We ran PW6B95-D3(BJ)//ωB97X-D3(BJ) on the TaH(CH₃O)₄···AlH₂(CH₃O) product complex formed by gas-phase ligand exchange between Ta(CH₃O)₅ and AlH₃ (total electron spin 0) (remark: not checked against measurements) and found that its enthalpy at 298 K relative to the separated reactants is -191.7 kJ/mol. When the reactant-side complex in the gas-phase protolytic ligand exchange TiF₄ + HN(CH₃)₂ → Ti(N(CH₃)₂)F₃ + HF (total electron spin 0) is calculated with r²SCAN-D4//ωB97X-D3(BJ) (remark: not checked against measurements), the enthalpy at 298 K relative to the separated reactants is -93.5 kJ/mol. When an intermediate of the gas-phase ligand exchange Ni(tmeda)Cl2 + AlH(CH3)2 → NiH(tmeda)Cl + Al(CH3)2Cl (triplet, with both the old and the new bonds; tmeda: tetramethylethylenediamine) is calculated with PW6B95-D3(BJ)//ωB97X-D3(BJ) (remark: not checked against measurements), the enthalpy at 298 K relative to the separated reactants is -138.9 kJ/mol. We ran PW6B95-D3(BJ)//ωB97X-D3(BJ) on the product complex of the gas-phase ligand exchange Al(CH3CH(CH3)O)(CH3)2 + AlCl3 → Al(CH3CH(CH3)O)(CH3)Cl + Al(CH3)Cl2 (total electron spin 0) (remark: not checked against measurements) and found that its enthalpy at 298 K relative to the separated reactants is -242.2 kJ/mol. When the product complex of the gas-phase silylation Cu(iPr-amd) + Si2H6 → Cu(SiH3) + SiH3N(C(CH3)(NCH(CH3)2))(CH(CH3)2) (singlet; iPr-amd: N,N'-diisopropylacetamidinate) is calculated with ωB97M-V//ωB97X-D3(BJ) (remark: not checked against measurements), the enthalpy at 298 K relative to the separated reactants is -170.9 kJ/mol. When an intermediate complex in the ligand exchange TiF₄ + Al(CH₃)₂Cl → TiClF₃ + Al(CH₃)₂F in the gas phase (S = 0, new bonds formed and old bonds not yet broken) is calculated with ωB97M-V//ωB97X-D3(BJ) (remark: not checked against measurements), the enthalpy at 298 K relative to the separated reactants is -85.6 kJ/mol. We ran ωB97M-V//ωB97X-D3(BJ) on an intermediate formed en route from RhCl(CO)₂ and SiHCl₃ to Rh(SiCl₃)(CO)₂ and HCl in the gas phase (singlet, whose only reacting bonds are the old Rh-Cl and the new Rh-Si, off the path) (remark: not checked against measurements) and found that its enthalpy at 298 K relative to the separated reactants is -81.8 kJ/mol. When the pre-reactive complex of WOF₄ and CH₃OH in their gas-phase addition to form W(CH₃O)(OH)F₄ (total electron spin 0) is calculated with r²SCAN-D4//ωB97X-D3(BJ) (remark: not checked against measurements), the enthalpy at 298 K relative to the separated reactants is -44.7 kJ/mol. When the reactant complex of the gas-phase abstraction NbF5 + CH3 → NbF4 + CH3F (doublet) is calculated with r²SCAN-D4//ωB97X-D3(BJ) (remark: not checked against measurements), the enthalpy at 298 K relative to the separated reactants is -22.4 kJ/mol. When the prereaction complex for gas-phase formation of ScCl₂I and HCl from ScCl₃ and HI by protonolysis (total electron spin 0) is calculated with PW6B95-D3(BJ)//ωB97X-D3(BJ) (remark: not checked against measurements), the enthalpy at 298 K relative to the separated reactants is -55.1 kJ/mol. When the product complex of the gas-phase ligand exchange Pt(acac)2 + Zn(C2H5)2 → Pt(C2H5)(acac) + Zn(C2H5)(acac) (singlet; acac: acetylacetonate) is calculated with r²SCAN-D4//ωB97X-D3(BJ) (remark: not checked against measurements), the enthalpy at 298 K relative to the separated reactants is -123.8 kJ/mol. We ran ωB97M-V//ωB97X-D3(BJ) on the reactant complex of the gas-phase abstraction Ru(CH2CHCHCH2)(PhEt) + OH → Ru(cyclo[C(CH2CH2)CHCHCHCHCH])(CH2CHCHCH2) + H2O (doublet; PhEt: ethylbenzene) (remark: not checked against measurements) and found that its enthalpy at 298 K relative to the separated reactants is -137.9 kJ/mol. When the complex between the products MoI₃ and HI of the gas-phase MoI₄ + H abstraction reaction (quartet electronic state) is calculated with ωB97M-V//ωB97X-D3(BJ) (remark: not checked against measurements), the enthalpy at 298 K relative to the separated reactants is -119.7 kJ/mol. We ran PW6B95-D3(BJ)//ωB97X-D3(BJ) on the precursor complex for gas-phase conversion of MoO₂Br₂ and HOSiH₂OSiH₂OH into MoO₂(OSiH₂OSiH₂OH)Br and HBr (singlet; second reactant: a molecular model of a pair of neighbouring silanols; surface modeled: silica) (remark: not checked against measurements) and found that its enthalpy at 298 K relative to the separated reactants is -69.5 kJ/mol. When the pre-reactive complex of MoOF₄ and CH₃OH in their gas-phase addition to form Mo(CH₃O)(OH)F₄ (total electron spin 0) is calculated with PBE0-D3(BJ)//ωB97X-D3(BJ) (remark: not checked against measurements), the enthalpy at 298 K relative to the separated reactants is -26.7 kJ/mol. We ran PW6B95-D3(BJ)//ωB97X-D3(BJ) on the gas-phase pre-insertion complex of TaCl₅ and SiH₂ leading to Ta(SiH₂Cl)Cl₄ (total electron spin 0) (remark: not checked against measurements) and found that its enthalpy at 298 K relative to the separated reactants is -121.5 kJ/mol. When the gas-phase adduct of Mo(CO)₅ with Si₂H₆ preceding oxidative addition to form Mo(SiH₃)₂(CO)₅ (total electron spin 0) is calculated with r²SCAN-D4//ωB97X-D3(BJ) (remark: not checked against measurements), the enthalpy at 298 K relative to the separated reactants is -79.5 kJ/mol. When the reactant complex of the gas-phase abstraction Ir(EtCp)(cod) + OH → Ir(cyclo[C(CHCH3)CHCHCHCH])(cod) + H2O (doublet; cod: 1,5-cyclooctadiene) is calculated with PW6B95-D3(BJ)//ωB97X-D3(BJ) (remark: not checked against measurements), the enthalpy at 298 K relative to the separated reactants is -100.7 kJ/mol. When the reactant complex of the gas-phase ligand exchange Ru(dmpd)2 + AlH3 → RuH(dmpd) + AlH2(dmpd) (singlet; dmpd: 2,4-dimethylpentadienyl) is calculated with ωB97M-V//ωB97X-D3(BJ) (remark: not checked against measurements), the enthalpy at 298 K relative to the separated reactants is -56.0 kJ/mol. We ran PBE0-D3(BJ)//ωB97X-D3(BJ) on the reactant complex of the gas-phase oxidative addition RhCl(CO)2 + CH3OH → RhH(CH3O)Cl(CO)2 (singlet) (remark: not checked against measurements) and found that its enthalpy at 298 K relative to the separated reactants is -113.2 kJ/mol. When the reactant complex of the gas-phase reaction HfCpCl3 + Si(NH2)4 → Hf(NH2)Cl3 + Si(NH2)3(cyclo[CHCHCHCHCH]) (singlet; second reactant: a molecular model of an amino group; surface modeled: silicon nitride) is calculated with ωB97M-V//ωB97X-D3(BJ) (remark: not checked against measurements), the enthalpy at 298 K relative to the separated reactants is -73.3 kJ/mol. We ran PBE0-D3(BJ)//ωB97X-D3(BJ) on the reactant complex of the gas-phase ligand exchange Ir(C2H4)2Cp + AlCl3 → Ir(C2H4)2Cl + AlCpCl2 (total electron spin 0) (remark: not checked against measurements) and found that its enthalpy at 298 K relative to the separated reactants is -130.3 kJ/mol. When the product complex (PC) of Si(OCH₃)₃(CH₂CH₂CH₃)(g) + Si(O)(OSiH₃)₃(g) → Si(OCH₂)(OCH₃)₂(CH₂CH₂CH₃)(g) + Si(OH)(OSiH₃)₃(g) (doublet; second reactant: a molecular model of a non-bridging oxygen, which is an Si-O radical; surface modeled: silica) is calculated with PW6B95-D3(BJ)//ωB97X-D3(BJ) (remark: not checked against measurements), the enthalpy at 298 K relative to the separated reactants is -149.8 kJ/mol. When the product-side complex in the gas-phase protolytic ligand exchange RhF₆ + N₂H₄ → Rh(NH₂NH)F₅ + HF (quartet electronic state) is calculated with ωB97M-V//ωB97X-D3(BJ) (remark: not checked against measurements), the enthalpy at 298 K relative to the separated reactants is -367.7 kJ/mol. We ran r²SCAN-D4//ωB97X-D3(BJ) on the gas-phase pre-insertion complex of SiH₃N(CH₃)₂ and SiF₂ leading to CH₃N(CH₃)SiH₂SiHF₂ (total electron spin 0) (remark: not checked against measurements) and found that its enthalpy at 298 K relative to the separated reactants is -77.3 kJ/mol. We ran r²SCAN-D4//ωB97X-D3(BJ) on the reactant complex of the gas-phase reaction Hf(CH3)2Cp2 + SiF(OH)(OSiH3)2 → Hf(OSiF(OSiH3)2)(CH3)Cp2 + CH4 (singlet; second reactant: a molecular model of a silanol beside a fluoride; surface modeled: silica) (remark: not checked against measurements) and found that its enthalpy at 298 K relative to the separated reactants is -27.1 kJ/mol. We ran PBE0-D3(BJ)//ωB97X-D3(BJ) on the pre-reactive complex for gas-phase ligand exchange between Ni(CH₂CHCH₂)₂ and Zn(C₂H₅)₂ to form Ni(CH₂CHCH₂)(C₂H₅) and Zn(CH₂CHCH₂)(C₂H₅) (total electron spin 0) (remark: not checked against measurements) and found that its enthalpy at 298 K relative to the separated reactants is -14.3 kJ/mol. When the reactant complex of the gas-phase ligand exchange ZrCl4 + SiH3N(CH3)2 → Zr(N(CH3)2)Cl3 + SiH3Cl (singlet) is calculated with PW6B95-D3(BJ)//ωB97X-D3(BJ) (remark: not checked against measurements), the enthalpy at 298 K relative to the separated reactants is -72.8 kJ/mol. When the reactant complex of the gas-phase protolysis TiF4 + N2H4 → Ti(NH2NH)F3 + HF (singlet) is calculated with PBE0-D3(BJ)//ωB97X-D3(BJ) (remark: not checked against measurements), the enthalpy at 298 K relative to the separated reactants is -77.7 kJ/mol. We ran PW6B95-D3(BJ)//ωB97X-D3(BJ) (ωB97X-V for some structures) on the reactant complex of the gas-phase oxidative addition Ru(PhEt) + NH3 → RuH(PhEt)(NH2) (triplet; PhEt: ethylbenzene) (remark: not checked against measurements) and found that its enthalpy at 298 K relative to the separated reactants is -87.6 kJ/mol. When an intermediate complex in the ligand exchange NbCl₅ + Al(CH₃)₃ → Nb(CH₃)Cl₄ + Al(CH₃)₂Cl in the gas phase (S = 0, new bonds formed and old bonds not yet broken) is calculated with r²SCAN-D4//ωB97X-D3(BJ) (remark: not checked against measurements), the enthalpy at 298 K relative to the separated reactants is -75.0 kJ/mol. When the product complex of the gas-phase silylation Ir(EtCp)(chd) + SiH4 → Ir(SiH3)(chd) + EtCpH (singlet; EtCpH: 1-ethylcyclopentadiene, chd: 1,3-cyclohexadiene) is calculated with ωB97M-V//ωB97X-D3(BJ) (remark: not checked against measurements), the enthalpy at 298 K relative to the separated reactants is -23.5 kJ/mol.